Calculated properties

Calculations on Ni2Ir [P-3m1, no. 164] with r²SCAN yield a Fermi-level density of states g(E_F) in the presence of SOC of 1.15 per eV per atom and an E_coh with spin-orbit coupling of 5.13 eV atom⁻¹.